Simulation summary

compound & symmetry & system & functional & remark & maximum zone-center phonon frequency (no LO-TO splitting) [cm⁻¹] \\
\hline
VHf$_2$NbC$_4$ & Pmmm & - & MACE-MPA-0 (machine-learned potential) & without LO-TO splitting & 712 \\
CsRbAu$_2$Te$_2$Se$_4$ & C2 & - & r2SCAN & without LO-TO splitting & 231 \\
CsCaAs & P4/nmm & - & r2SCAN & without LO-TO splitting & 219 \\
MgNi$_2$In & P4/mmm & - & PBEsol & without LO-TO splitting & 300 \\
Tl$_3$H$_2$F & Immm & at 1.5 GPa & HSE06 & without LO-TO splitting & 627 \\
Ge$_7$S$_5$SeTe & R3m & - & MACE-MPA-0 (machine-learned potential) & without LO-TO splitting & 262 \\
Sc3Sn & P63/mmc & on the lattice of Ti3Sn & PBEsol & without LO-TO splitting & 319 \\
FrRbAg$_2$Te$_2$ & P$\bar{3}$m1 & at 3 GPa & r2SCAN & without LO-TO splitting & 150 \\